{"compound": "CdMgPbSnTe4", "space_group": "P2/m, monoclinic", "method": "MACE-MPA-0 (machine-learned potential)", "remark": "without LO-TO splitting", "highest zone-center phonon [cm⁻¹]": 163}
{"compound": "Ag2InS2Se", "space_group": "Cc, monoclinic", "method": "PET-OMAD-S (machine-learned potential)", "remark": "without LO-TO splitting", "highest zone-center phonon [cm⁻¹]": 305}
{"compound": "Co4PtTi5", "space_group": "P4/mmm, tetragonal", "method": "SevenNet-0 (machine-learned potential)", "remark": "without LO-TO splitting", "highest zone-center phonon [cm⁻¹]": 218}
{"compound": "Ca6I6O2S", "space_group": "P-31m, trigonal", "method": "r2SCAN+D3(BJ)-ATM", "remark": "without LO-TO splitting", "highest zone-center phonon [cm⁻¹]": 316}